## gas-phase reaction ZnMe(NHtBu) → ZnMe(NH2) + Me2C=CH2
transition-state theory on PBE0-D3(BJ) results
remark: not checked against measurements
log10 of the high-pressure rate constant in s⁻¹ (200 °C): -15.6
log10 of the high-pressure rate constant in s⁻¹ (300 °C): -10.6
log10 of the high-pressure rate constant in s⁻¹ (400 °C): -7.0

## the gas-phase reaction Hf(NiPr2)4 → Hf(NHiPr)(NiPr2)3 + propene
transition-state theory on PBE0-D3(BJ) results
remark: not checked against measurements
log10 of the high-pressure rate constant in s⁻¹ (200 °C): -17.0
log10 of the high-pressure rate constant in s⁻¹ (300 °C): -11.8
log10 of the high-pressure rate constant in s⁻¹ (400 °C): -8.1

## gas-phase reaction ZnCl(NHEt) → ZnHCl + HN=CHMe
transition-state theory on CCSD(T)//PBE0-D3(BJ) results
remark: not checked against measurements
log10 of the high-pressure rate constant in s⁻¹ (200 °C): -6.2
log10 of the high-pressure rate constant in s⁻¹ (300 °C): -2.8
log10 of the high-pressure rate constant in s⁻¹ (400 °C): -0.5

## gas-phase reaction SbH2(OiPr) → SbH3 + Me2CO
transition-state theory on PBE0-D3(BJ) results
remark: not checked against measurements
log10 of the high-pressure rate constant in s⁻¹ (200 °C): -9.9
log10 of the high-pressure rate constant in s⁻¹ (300 °C): -5.9
log10 of the high-pressure rate constant in s⁻¹ (400 °C): -3.0